{"formula": "InGaZnO4", "sg": "P2/m", "case": "Ga on Zn's site next to a vacancy of Zn, Ga and Zn ordered in rows, charge 0, spin 1/2, about Cs symmetry, nucleus: In with 6 O at 2.12 to 2.22 Å, 2.22 Å from the atom with the most spin", "xc": "r²SCAN on HSE06 geometries", "remark": "this charge is never the stable one", "e²Qq/h of ¹¹⁵In [MHz]": 142, "net unpaired spin inside the atomic Voronoi polyhedron [electrons]": -0.005}
{"formula": "c-diindium trioxide", "case": "N_O-F_O, charge +1, spin 1/2, about C1 symmetry, nucleus: In with 1 N at 2.11 Å, 4 O at 2.16 to 2.19 Å and 1 F at 2.28 Å, 2.11 Å from the atom with the most spin", "xc": "DD-PBE0 on HSE06 geometries", "e²Qq/h of ¹¹⁵In [MHz]": -249, "net unpaired spin inside the atomic Voronoi polyhedron [electrons]": -0.006}